DFT results

crystal & case & theory & remark & chain tilt with respect to the substrate normal [deg] \\
\hline
clean monoclinic HfO2(001) & ordered monolayer of the phosphonic acid C11H25O3P (R-PO(OH)2 → RPO3H* + H*, R = undecyl, H* on a surface anion), 1-molecule cell, 3.79 molecules/nm² & rev-vdW-DF2 & this kind of calculation missed its lab check; such tilts were far too large; includes a rearrangement of the surface & 49 \\
clean tungsten (110) surface & ordered monolayer of the thiol C11H24OS (R-SH → RS* + ½ H2, R = 11-hydroxyundecyl), 1-molecule cell, 3.54 molecules/nm² & rev-vdW-DF2 & this kind of calculation missed its lab check; such tilts were far too large & 51 \\
clean cobalt (0001) surface & ordered monolayer of the alcohol C4H10O (R-OH → RO* + ½ H2, R = butyl), 1-molecule cell, 4.76 molecules/nm² & rev-vdW-DF2 & this kind of calculation missed its lab check; such tilts were far too large & 43 \\
bare Cu(111) & ordered monolayer of the alkyne C10H18 (R-C≡CH → RCC* + ½ H2, R = octyl), 4.55 molecules per nm², 1 per cell & rev-vdW-DF2 & this kind of calculation missed its lab check; such tilts were far too large & 42 \\
clean ruthenium (0001) surface & ordered monolayer of the alcohol C4H10O (R-OH → RO* + ½ H2, R = butyl), 1-molecule cell, 3.97 molecules/nm² & rev-vdW-DF2 & this kind of calculation missed its lab check; such tilts were far too large & 43 \\
adsorbate-free α-Al2O3(0001) & ordered monolayer of the carboxylic acid C13H23F3O2 (R-COOH → RCOO* + H*, R = 12,12,12-trifluorododecyl, H* on a surface anion), 1-molecule cell, 2.56 molecules/nm² & rev-vdW-DF2 & this kind of calculation missed its lab check; such tilts were far too large & 60 \\
bare Cu2O(111) & ordered monolayer of the alcohol C18H38O (R-OH → RO* + H*, R = octadecyl, H* on a surface anion), 3.23 molecules per nm², 1 per cell & rev-vdW-DF2 & this kind of calculation missed its lab check; such tilts were far too large; a non-stoichiometric surface may be more stable; protons moved, so the layer isn't quite the equation's product; includes a rearrangement of the surface & 53 \\
bare Mo(110) & ordered monolayer of the sulfonic acid C8H18O3S (R-SO3H → RSO3* + ½ H2, R = octyl), 3.58 molecules per nm², 1 per cell & rev-vdW-DF2 & this kind of calculation missed its lab check; such tilts were far too large & 51 \\
clean monoclinic WO3(001) & ordered monolayer of the sulfonic acid C6H6O3S (R-SO3H → RSO3* + H*, R = phenyl, H* on a surface anion), 1-molecule cell, 1.84 molecules/nm² & rev-vdW-DF2 & this kind of calculation missed its lab check; such tilts were far too large; protons moved, so the layer isn't quite the equation's product & 61 \\
clean gold (111) surface & ordered monolayer of the phosphonic acid C8H19O3P (R-PO(OH)2 → RPO3* + H2, R = octyl), 1-molecule cell, 4.58 molecules/nm² & rev-vdW-DF2 & this kind of calculation missed its lab check; such tilts were far too large; without the herringbone reconstruction & 38 \\
pristine anatase TiO2(101) & ordered monolayer of the carboxylic acid C9H18O2 (R-COOH → RCOO* + H*, R = octyl, H* on a surface anion), 1-molecule cell, 2.58 molecules/nm² & rev-vdW-DF2 & this kind of calculation missed its lab check; such tilts were far too large & 64 \\
pristine TiN(100) & ordered monolayer of the phosphonic acid C18H39O3P (R-PO(OH)2 → RPO3* + H2, R = octadecyl), 1-molecule cell, 3.74 molecules/nm² & rev-vdW-DF2 & this kind of calculation missed its lab check; such tilts were far too large & 48 \\
OH-terminated α-quartz SiO2(0001) with 9.7 geminal OH groups per nm² & ordered monolayer of the silanetriol C4H12O3Si (O-H* + R-Si(OH)3 → O-Si(OH)2R* + H2O, R = butyl), 1-molecule cell, 4.87 molecules/nm² & rev-vdW-DF2 & this kind of calculation missed its lab check; such tilts were far too large; the silanes aren't cross-linked; includes a rearrangement of the surface & 13 \\